Compound; Space group; System; Functional; Median optical transition energy [eV]
BeMg2Te3; Cmc21; -; HSE06+BSE; 4.719
CaSn2S3; P-3m1; at 1.5 GPa; GGA-PBEsol; 3.187
LiAlW2O8; P-3m1; -; r²SCAN; 8.682
potassium cyanide; Cc; -; GGA-PBEsol; 9.657